DFT results

non-SCC DFTB (tight binding) predicts that 2H-SiC in P63mc (started as wurtzite) has an energy relative to the P63mc (form 1) structure of 10.78 meV/atom.
r²SCAN predicts that CaF2-type CoSi₂ ((001) biaxial strain, ε_∥ = +1.6%, ε_⊥ = 0) has a lowest optical phonon at the zone centre (negative if imaginary) of 312.4 cm⁻¹.
PBEsol predicts that tetragonal NbTaC₂ in P4/mmm has a lowest optical phonon at the zone centre (negative if imaginary) of 183.7 cm⁻¹.
PBEsol predicts that monoclinic AlCu in P2₁/m (biaxial ε_∥ = -1%, (010) plane) has a lattice constant a of 6.138 Å, a lattice constant b of 2.723 Å, a lattice constant c of 6.694 Å, a density of 5.643 g/cm³, a mean distance to the nearest neighbour of 2.490 Å and a shortest distance from Al to its first shell of neighbours of 2.485 Å. Experimentally, unstrained AlCu (η, C2/m) has a density of 5.31 g/cm³.